Calculated properties

RPBE predicts that Br2/c-TaN(100), clean surface, distorted (coverage 0.65 per nm², reacted: split into 2 × Br (on Ta), 1 Br-Br bond opened) (remark: the thin slab distorts; the surface is metastable, as it has a lower form) has a d_min(Br_ads-Ta_surf) of 2.58 Å.